Simulation summary

4H-SiC, Cl–Al defect pair (ClC–AlSi), 4H polytype, charge -1, spin 1/2, on the hexagonal site of C and the quasi-cubic site of Si, about C1 symmetry, nucleus: Cl with 2 Si at 2.17 to 2.47 Å and 1 Al at 2.25 Å, part of the defect, 2.47 Å from the atom with the most spin
functional: DD-PBE0 on HSE06 geometries
³⁵Cl quadrupole coupling constant: -17.0 MHz
spin density integrated over the atom's Voronoi cell: 0.018 electrons